Computed values

We ran transition-state theory on RPBE//r2SCAN+rVV10 on the etch step (*O)2SiF2 + HF(g) → (*O)SiF3 + *OH (HF breaking the Si-O back bond; once the site has reacted with 1 HF) on α-cristobalite SiO2(101) with 4.9 Q3 silanols per nm² (surface area of 1.63 nm² per cell) (remark: r2SCAN+rVV10 missed its lab check on barriers; a higher saddle may lie on the way) and found that its log10 of the rate of crossing the barrier in s⁻¹ (from the gas at 1 Torr, per free site, 25 °C) is -18.8, its log10 of the rate of crossing the barrier in s⁻¹ (from the gas at 1 Torr, per free site, 250 °C) is -10.0, its log10 of the rate of crossing the barrier in s⁻¹ (from the gas at 1 Torr, per free site, 600 °C) is -5.3, its log10 of the rate constant of crossing the barrier in s⁻¹ (from the adsorbed state, 25 °C) is -13.7, its log10 of the rate constant of crossing the barrier in s⁻¹ (from the adsorbed state, 250 °C) is -2.7 and its log10 of the rate constant of crossing the barrier in s⁻¹ (from the adsorbed state, 600 °C) is 3.1. When the etch step (*Si)3Si• + CH2F2(g) → (*Si)3SiF + CH2F(g) (the dangling bond taking F from CH2F2) on Si(111), with one H on each top Si atom (1.15 nm² cell) is calculated with transition-state theory on HSE06-D3(BJ)//r2SCAN+rVV10 with a CCSD(T) cluster correction (remark: this method missed its lab check on barriers; semilocal DFT tends to lower or remove radicals' barriers), the log10 of the rate of crossing the barrier in s⁻¹ (from the gas at 1 Torr, per free site, 25 °C) is -18.4, the log10 of the rate of crossing the barrier in s⁻¹ (from the gas at 1 Torr, per free site, 250 °C) is -9.0, the log10 of the rate of crossing the barrier in s⁻¹ (from the gas at 1 Torr, per free site, 600 °C) is -3.8, the log10 of the rate constant of crossing the barrier in s⁻¹ (from the adsorbed state, 25 °C) is -10.5 and the log10 of the rate constant of crossing the barrier in s⁻¹ (from the adsorbed state, 250 °C) is -0.5.